When Al1 As2 Tl1 (space group No. 123) (at 4.5 GPa) is calculated with DFT-PBEsol, the average electron speed at the Fermi level is 9.545 10⁵ m/s.

When Nb2 O9 Pb3 Zr1 (space group No. 65) (+0.8% biaxial strain in the (001) plane) is calculated with DFT (r2SCAN), the mean density of states in a window of roughly ±0.4 eV centred on E_F is 0.317 states/eV per atom, the strain energy is 2.099 meV/atom and the mean in-plane stress σ_∥ (positive = tensile) is 2.876 GPa.

When Li2 Nb1 O6 Ta1 (space group No. 12) is calculated with DFT-PBEsol, the cell parameter a is 5.040 Å, the b-axis length is 9.596 Å, the c is 10.09 Å, the calculated density is 5.347 g/cc, the mean nearest-neighbour (NN) spacing is 1.976 Å and the β (conventional cell) is 102.4 °.

When SiSe2 (space group C2) (-1% biaxial strain in the (001) plane) is calculated with DFT-PBEsol, the cell parameter a is 8.610 Å, the b-axis length is 9.973 Å, the c is 8.596 Å, the calculated density is 3.413 g/cc, the mean nearest-neighbour (NN) spacing is 2.289 Å and the minimum distance from Si to its nearest neighbors is 2.272 Å. Experimentally, unstrained SiSe2 (phase not stated) has a density of 3.665 g/cm³.

When B2 Fe1 Ni1 (space group No. 26) (+1.6% uniaxial strain along [010], other dimensions held) is calculated with PET-OMat-S (machine-learned potential), the strain energy is 2.856 meV/atom and the uniaxial stress σ (positive in tension) is 6.991 GPa.

When Br1 Cs1 (space group No. 225) (on the lattice of RbBr) is calculated with DFT-PBEsol, the mean nearest-neighbour (NN) spacing is 3.422 Å and the average distance from the Cs site to its 6 nearest neighbors is 3.422 Å.

When S5 Se3 Sn4 (space group No. 8) is calculated with DFT-PBEsol (remark: doubtful), the harmonic mean of the directional hole effective masses is 0.834 m0.

When Ge2 Se3 Sn1 (space group No. 12) (+2.25% biaxial strain in the (010) plane, other dimensions held) is calculated with DFT (LDA), the strain energy is 10.48 meV/atom and the mean in-plane stress σ_∥ (positive = tensile) is 3.095 GPa.

When Li3PS4 (space group I-42m) (at 5 GPa) is calculated with DFT (r2SCAN), the lowest ω_opt(Γ) (< 0 if imaginary) is 94.17 cm⁻¹.

We ran PBE0 on CdHgSSe (space group P3m1) and found that its computed lowest direct band-gap energy E_dir is 1.096 eV.

When SnGeO4 (space group R-3m) is calculated with HSE06@PBE, the computed E_g is 4.0 eV.

When SnSi7C8 (space group P3m1) is calculated with DFT-PBE, the volume per atom is 11 Å³ per atom.

We ran SevenNet-l3i5 (machine-learned potential) on SnSi3 (space group Fmm2) (+0.75% biaxial strain in the (010) plane) (remark: without LO-TO splitting) and found that its highest optical phonon frequency at Γ is 421 cm⁻¹.

When Hf1 O6 Pb1 Zn2 (space group No. 146) is calculated with optB86b-vdW (remark: doubtful: it includes the strain energy of another functional's geometry), the ΔH_f is -2.0 eV/atom.

When a free-standing 2D crystal of Cd1 I2 is calculated with SevenNet-0 (machine-learned potential) (remark: without LO-TO splitting), the highest optical phonon frequency at Γ is 117 cm⁻¹.

We ran DFT-PBEsol on hexagonal close-packed Pd (+2.25% shear strain between [1-100] and [0001]) and found that its lowest ω_opt(Γ) (< 0 if imaginary) is 71.13 cm⁻¹.